Computed values

Task: estimate the HSE06 ΔSCF on r2SCAN+rVV10 geometries result for a Si atom (in C4H12NSi; bonded to 2 H and N, and to O of the surface) of the adsorbed product of the step SiH2(NEt2)2 → SiH2(NEt2)* + NEt2* on pristine monoclinic HfO2(-111) (at a coverage of 0.76/nm²) (remark: not checked against measurements; the product may have lower forms).
Answer: Si 2p3/2 core-level binding-energy shift relative to Si bonded to 2 H and 2 N in gaseous SiH2(NEt2)2 0.75 eV

Q: What does r2SCAN ΔSCF on r2SCAN+rVV10 geometries give for a Si atom (in H8NSi3; bonded to 3 H and N; Si-N 1.84 Å) of reacted trisilylamine (split into H8NSi3 (on Ga and O) and H (on Ga)) on bare β-Ga2O3(010) (coverage 0.73 per nm²) (remark: not checked against measurements; the surface is metastable, as it has a lower form; other products may be lower)?
A: The Si 2p3/2 BE shift from the gas-phase SiH3(NSi2H6) value for Si with bonds to 3 H and N is 0.44 eV, the initial-state term of the Si 2p3/2 core-level shift versus Si with 3 H and N neighbours in SiH3(NSi2H6) vapour is 1.55 eV and the final-state (screening) contribution to the Si 2p3/2 core-level shift relative to Si bonded to 3 H and N in gaseous SiH3(NSi2H6) is -1.11 eV.

Task: estimate the r2SCAN ΔSCF on r2SCAN+rVV10 geometries result for a Si atom (in ClH2Si; bonded to 2 H and Cl, and to O of the surface) of reacted SiH2Cl2 (split into ClH2Si (on O) and Cl (on Al)) on bare non-crystalline Al2O3 (at a coverage of 0.90/nm²) (remark: not checked against measurements; one small patch, and a learned potential made the glass; other products may be lower).
Answer: Si 2p3/2 BE shift relative to gas-phase SiH2Cl2 (Si bonded to 2 H and 2 Cl) -0.69 eV, silicon 2p3/2 binding-energy shift due to initial-state effects, relative to Si bonded to 2 H and 2 Cl in an isolated SiH2Cl2 molecule 0.07 eV and final-state component of the Si 2p3/2 CLS vs Si bonded to 2 H and 2 Cl in SiH2Cl2(g) -0.76 eV

Q: What does r2SCAN ΔSCF on r2SCAN+rVV10 geometries give for a Si atom (in C5H16NSi2; bonded to N and 3 C) of reacted SiMe3(NHSiMe3) (split into C5H16NSi2 (on N and Si) and CH3 (on Si)) on bare β-Si3N4(0001) (coverage 0.67 per nm²) (remark: not checked against measurements; the surface is metastable, as it has a lower form; other products may be lower)?
A: The Si 2p3/2 XPS binding-energy shift relative to Si bonded to N and 3 C in SiMe3(NHSiMe3) vapour is 1.16 eV, the initial-state part of the Si 2p3/2 shift (relative to Si bonded to N and 3 C in gaseous SiMe3(NHSiMe3)) is 2.21 eV and the final-state (screening) part of the Si 2p3/2 shift (relative to Si bonded to N and 3 C in gaseous SiMe3(NHSiMe3)) is -1.05 eV.